DFT results

Q: What does PBEsol+DMFT give for Ir$_{2}$CoGa$_{4}$ (R-3m, rhombohedral)?
A: The largest paramagnetic-state d-shell local moment at long times is 0.307 μB and the maximum short-time (τ = 0) d-shell moment is 1.426 μB.

Task: estimate the PBEsol+DMFT result for ScTiAg$_{4}$ (P4/mmm, tetragonal).
Answer: largest paramagnetic-state d-shell local moment at long times 0.593 μB and maximum short-time (τ = 0) d-shell moment 1.770 μB

Task: estimate the PBEsol+DMFT result for TiFePt$_{2}$ (I4/mmm, tetragonal).
Answer: largest paramagnetic-state d-shell local moment at long times 2.363 μB and maximum short-time (τ = 0) d-shell moment 2.639 μB

Q: What does PBEsol+DMFT give for Co$_{2}$NiB(100) surface (I-4, tetragonal) (film 8.4 angstroms in thickness)?
A: The largest paramagnetic-state d-shell local moment at long times is 1.313 μB, the maximum short-time (τ = 0) d-shell moment is 1.764 μB and the mass enhancement factor is 2.378.

Q: What does PBEsol+DMFT give for HfFeGe(001) surface (I4/mmm, tetragonal) (film 19.7 angstroms in thickness)?
A: The largest paramagnetic-state d-shell local moment at long times is 1.750 μB and the maximum short-time (τ = 0) d-shell moment is 2.322 μB.

Task: estimate the PBEsol+DMFT result for MnFe$_{3}$Pt$_{2}$Al$_{6}$ (I4mm, tetragonal).
Answer: largest paramagnetic-state d-shell local moment at long times 1.863 μB, maximum short-time (τ = 0) d-shell moment 2.467 μB and mass enhancement factor 2.552

Q: What does PBEsol+DMFT give for Ni$_{2}$GeS$_{4}$ (Fd-3m, cubic)?
A: The largest paramagnetic-state d-shell local moment at long times is 0.545 μB, the maximum short-time (τ = 0) d-shell moment is 1.174 μB and the mass enhancement factor is 2.001.

Q: What does PBEsol+DMFT give for D024 TiPt$_{3}$ (P6$_{3}$/mmc, hexagonal)?
A: The largest paramagnetic-state d-shell local moment at long times is 0.066 μB and the maximum short-time (τ = 0) d-shell moment is 1.557 μB.